the copper molybdenum bromide Cu2MoBr6 (R-3) (on the lattice of Cu2MoCl6) was studied in SOGGA, where its total magnetic moment per atom equals 0.2 Bohr magnetons per atom.

GaCoF6 (R-3) (-1.5% uniaxial strain along [0001]) was studied in r²SCAN, where its total magnetic moment per atom equals 0.5 Bohr magnetons per atom.

the chromium vanadium niobium nitride Cr2VNb2N5 (P-1) (P-1 order) was studied in PBEsol (remark: doubtful: the cells may be in different spin or electronic states, so their differences needn't come from the stated change), where its total magnetic moment per atom equals 0.3 Bohr magnetons per atom.

VWS3Se (P3m1) (at 4 GPa) was studied in r²SCAN+D3(BJ), where its total magnetic moment per atom equals 0.1 Bohr magnetons per atom.

HfZrMoTiO8 (P222) (+1.6% uniaxial strain along [010], other dimensions held) was studied in r²SCAN, where its total magnetic moment per atom equals 0.2 Bohr magnetons per atom.

MnGeSe4 (P2/m) (spins ferromagnetic) was studied in r²SCAN+rVV10, where its total magnetic moment per atom equals 0.5 Bohr magnetons per atom.

V2Ni3 intermetallic (Cmcm) was studied in AM05, where its total magnetic moment per atom equals 0.2 Bohr magnetons per atom.

Within v2-sregTM, URuGa5 intermetallic (P4/mmm) (+1.2% shear strain between [110] and [001]) (remark: not the ground state; doubtful: the run may have ended in a false, metastable or unconverged electronic or spin state) is found to have a total magnetic moment per atom of 0.3 Bohr magnetons per atom.